Si, nearest-neighbor N_{Si}–C_{i} pair, net spin 0 μB at charge +1 and 1 μB at charge 0 by DD-r2SCAN + one-dimensional multiphonon theory with HSE06 coupling (remark: the carrier changes its orbital on the way; such values missed their lab check badly, and real capture can be far faster) => direct multiphonon-emission cross section for valence-band hole capture at 300 K, q = 0 2.7e-15 cm²
4H-SiC, nearest-neighbor B_{C}–V_{Si} pair, on the hexagonal site of C and the hexagonal site of Si, net spin 0 μB at charge +1 and 1 μB at charge 0 by DD-r2SCAN + one-dimensional multiphonon theory with HSE06 coupling (remark: one charge is never the lowest (negative U); the same atoms are lower as another defect; the spin is unsure; it has rearranged away from the named sites; the carrier changes its orbital on the way; from an extrapolated curve; such values missed their lab check badly, and real capture can be far faster) => direct nonradiative multiphonon electron capture cross section at T = 300 K, initial charge state +1 1.5e-15 cm²
GaN, nearest-neighbor S_{N}–V_{Ga} pair, net spin 1 μB at charge -1 and 0 μB at charge -2 by HISS + one-dimensional multiphonon theory with HSE06 coupling (remark: such values missed their lab check badly, and real capture can be far faster) => direct nonradiative multiphonon electron capture cross section at T = 300 K, initial charge state -1 5.1e-22 cm²
monoclinic HfO2 in P21/c, no. 14, nearest-neighbor In_{Hf}–Lu_{Hf} pair, net spin 1 μB at charge -1 and 0 μB at charge -2, in a metastable form at charge -1 by r2SCAN + one-dimensional multiphonon theory with HSE06 coupling (remark: one charge is never the lowest (negative U); the pair isn't bound at some charges; depends on the cell's size; the host also self-traps holes; from an extrapolated curve; near or past the s-wave limit, so it only shows fast capture; such values missed their lab check badly, and real capture can be far faster) => direct multiphonon-emission cross section for valence-band hole capture at 300 K, q = -2 4.6e-13 cm²